{"formula": "RuCu3O6", "sg": "R-3", "case": "Fe substituting for Ru (site 2 of 2), 1 in 4", "xc": "GGA-PBEsol", "density of states within about 0.4 eV of the Fermi level [states/eV per atom]": 0.610, "spin polarisation near the Fermi level [%]": 1.50, "net spin moment of the cell [μB]": 3.211, "largest spin moment on one atom [μB]": 1.873}
{"formula": "YMnPdSi2", "sg": "I-4m2", "xc": "optPBE-vdW", "density of states within about 0.2 eV of the Fermi level [states/eV per atom]": 0.606}
{"formula": "Ba2Cu4SnGe3", "sg": "P-4m2, No. 115", "case": "neutral missing Ba atom (v_Ba), 30-atom supercell, referenced to the pure elements", "xc": "vdW-DF-cx", "remark": "doubtful: it includes the strain energy of another functional's geometry", "formation energy [eV]": 4.45}
{"formula": "(100) BaSr3Pd surface", "sg": "I4mm, No. 107", "case": "film 9.1 angstroms in thickness", "xc": "PET-OMAD-S (machine-learned potential)", "surface energy [J/m²]": 0.32}
{"formula": "NbWMo2", "sg": "Immm", "case": "(100) surface, 11.1 Å film", "xc": "PET-OMAD-S (machine-learned potential)", "surface energy [J/m²]": 3.58}
{"formula": "RuCo2Ni2", "sg": "C2/m, No. 12", "xc": "GGA-PBEsol", "lowest optical phonon at the zone centre (negative if imaginary) [cm⁻¹]": 152.0}
{"formula": "(010) La2NiTiO6 surface", "sg": "P21/c, No. 14", "case": "film 5.5 angstroms in thickness", "xc": "r²SCAN", "electron affinity [eV]": 2.96}
{"formula": "La2AsTe", "sg": "P4/mmm", "case": "neutral As-on-Te antisite, 32-atom cell", "xc": "r²SCAN", "density of states within about 0.4 eV of the Fermi level [states/eV per atom]": 0.407}
{"formula": "(001) Zr2CoSi2 surface", "sg": "C2/m, No. 12", "case": "film 8.2 angstroms in thickness", "xc": "vdW-DF3-opt2", "work function [eV]": 3.61}
{"formula": "Cu2In2SeS3", "sg": "C2, No. 5", "xc": "r2SCAN+D3(BJ)", "mean electron effective mass [electron masses]": 0.07}
{"formula": "(100) Hf2Ta3VC6 surface", "sg": "C2/m, No. 12", "case": "film 14.1 angstroms in thickness", "xc": "HSE12s", "work function [eV]": 3.38}
{"formula": "Ti2NiB2", "sg": "P4/mbm", "case": "Mn substituting for Ni, 1 in 8", "xc": "r²SCAN", "lattice constant a [Å]": 5.568, "lattice constant c [Å]": 3.341, "mean distance from the doped site to its 4 nearest neighbours [Å]": 2.278, "change in volume per atom [%]": 0.137}
{"formula": "1T-PtSe2", "sg": "P-3m1", "case": "Ag substituting for Pt, 1 in 9", "xc": "HSE06+D3(BJ)", "remark": "doubtful: it includes the strain energy of another functional's geometry", "substitution energy [eV]": 1.82}
{"formula": "LaPdGa5", "sg": "P4/mmm, No. 123", "case": "neutral C interstitial (C_i), 28 atoms/cell", "xc": "GGA-PBEsol", "density of states within about 0.4 eV of the Fermi level [states/eV per atom]": 0.370}
{"formula": "TiMo2Se2Te4", "sg": "P3m1, No. 156", "case": "Sb-on-Te substitution (Sb_Te) (site 2 of 4), 1 in every 16 substituted", "xc": "M06-SX", "remark": "doubtful: a hybrid seldom loses a moment, so this one has probably kept a false state from its start", "computed gap between filled and empty levels [eV]": 0.000, "net spin moment of the cell [μB]": 0.000, "largest spin moment on one atom [μB]": 0.002}
{"formula": "ScZr3In3", "case": "(0001) film, about 12 Å thick (on the ordered crystal's own axes), with Ga for the outermost In", "xc": "r²SCAN", "density of states within about 0.2 eV of the Fermi level [states/eV per atom]": 0.802}
{"formula": "V2MoRu3", "sg": "P4/mmm", "xc": "HISS", "density of states within about 0.2 eV of the Fermi level [states/eV per atom]": 0.714}
{"formula": "Lu2ZrO5", "case": "slab model of the (001) surface, film thickness ~11 Å, plane indexed on the ordered lattice, La replacing the outermost Lu atoms", "xc": "GGA-PBEsol", "ionization potential [eV]": 3.13}
{"formula": "ZrTiSeTe3", "sg": "Pm", "case": "In substituting for Ti, 1 in 4", "xc": "rVV10", "substitution energy [eV]": 2.03}
{"formula": "Ca2CdAsBi", "sg": "Cmc21, No. 36", "xc": "HISS", "computed band gap [eV]": 1.10}
{"formula": "(11-20) wurtsalt ZnZrN2 surface", "case": "film 6.5 angstroms in thickness", "xc": "GGA-PBEsol", "ionization potential [eV]": 4.49}
{"formula": "YNbSn", "sg": "P4/nmm", "case": "(100) surface, 4.2 Å film", "xc": "r²SCAN", "mean distance to the nearest neighbour [Å]": 2.897, "distance between the film's outermost nuclei [Å]": 2.245, "shortest distance between two atoms [Å]": 2.744}
{"formula": "BeZnS2", "sg": "Pmn21, No. 31", "xc": "GGA-PBEsol", "lattice constant a [Å]": 3.592, "lattice constant b [Å]": 7.233, "lattice constant c [Å]": 5.096, "density [g/cm³]": 3.474, "mean distance to the nearest neighbour [Å]": 2.144, "mean distance from Zn to its 4 nearest neighbours [Å]": 2.301}
{"formula": "(11-20) Co5Pd3 surface", "sg": "P3m1, No. 156", "case": "film 3.9 angstroms in thickness", "xc": "GGA-PBEsol", "work function [eV]": 4.73}
{"formula": "InAl2P2As", "sg": "P63mc", "case": "Ge substituting for As, 1 in 8", "xc": "LDA", "remark": "doubtful: it includes the strain energy of another functional's geometry", "substitution energy [eV]": 1.06}
{"formula": "Cs2NaTiF6", "sg": "Fm-3m", "case": "(110) surface, 6.2 Å film", "xc": "GGA-PBEsol", "largest spin moment on one atom [μB]": 0.727}
{"formula": "VPd2Cu", "sg": "Fmmm, No. 69", "case": "Nb-on-vanadium substitution (Nb_V), 1 in every 8 substituted", "xc": "r²SCAN", "lattice constant a [Å]": 5.446, "lattice constant b [Å]": 5.451, "lattice constant c [Å]": 7.492, "mean distance from the doped site to its 12 nearest neighbours [Å]": 2.714, "change in volume per atom [%]": 0.911}
{"formula": "Fe2Co2Ge", "case": "slab model of the (0001) surface, film thickness ~12 Å, plane indexed on the ordered lattice, Ru replacing the outermost Fe atoms", "xc": "r²SCAN", "density of states within about 0.2 eV of the Fermi level [states/eV per atom]": 0.481, "spin polarisation near the Fermi level [%]": -19.39, "largest spin moment on one atom [μB]": 2.870}
{"formula": "Ca3Ag8Ga", "sg": "Cm, No. 8", "case": "neutral Ga antisite on the Ca site (Ga_Ca) (next to 12 Ag and 4 Ca), 36-atom supercell, referenced to the pure elements", "xc": "r2SCAN+SOC", "remark": "doubtful: it includes the strain energy of another functional's geometry", "formation energy [eV]": 0.87}
{"formula": "SrMg2PtIn", "sg": "I4mm, No. 107", "case": "Ag-on-In substitution (Ag_In), 1 in every 5 substituted", "xc": "r²SCAN", "lattice constant a [Å]": 4.411, "lattice constant c [Å]": 12.56, "mean distance from the doped site to its 5 nearest neighbours [Å]": 2.880, "change in volume per atom [%]": -1.222}
{"formula": "NiCu6", "sg": "C2/m, No. 12", "xc": "GGA-PBEsol", "lattice constant a [Å]": 8.320, "lattice constant b [Å]": 2.510, "lattice constant c [Å]": 7.530, "density [g/cm³]": 9.340, "mean distance to the nearest neighbour [Å]": 2.491, "β of the conventional cell [°]": 95.77}
{"formula": "(010) Ni2GeSi surface", "sg": "Pmc21, No. 26", "case": "film 16.9 angstroms in thickness", "xc": "LDA", "density of states within about 0.2 eV of the Fermi level [states/eV per atom]": 0.426}